rev-vdW-DF2 gives orthorhombic In2Ga2AsBi3 (space group Pmm2) (remark: doubtful: it includes the strain energy of another functional's geometry) a formation enthalpy of 0.04 eV per atom.
DFT-HSE06 gives WGeSi (space group Cmmm) a formation enthalpy of -0.13 eV per atom.
DFT-r2SCAN predicts that cubic Ag3Ga (space group Pm-3m) has a N(E) within ~0.2 eV of EF of 0.310 states/eV per atom and a mean magnitude of the group velocity on the Fermi surface of 11.61 10⁵ m/s.
DFT-PBEsol gives MgGaAlSe3Te (space group P1) an electron band mass of 0.20 m_e.
DFT (LDA) gives tetragonal B2NP (space group I-42d) a hole effective mass (harmonic mean over directions) of 0.800 m_e.
PBE0 gives rhombohedral In2Ga2BN5 (space group R3m) a calculated bandgap energy of 2.17 eV.
DFT-r2SCAN gives Mo2WRuCN (space group C2) a mean interatomic distance between tungsten and its 3 nearest neighbouring atoms of 2.105 Å.
DFT-r2SCAN predicts that tetragonal Ti3Zn2Si (space group P4/mmm) has a lowest optical-branch frequency at the BZ center (negative for an imaginary mode) of 109.2 cm-1.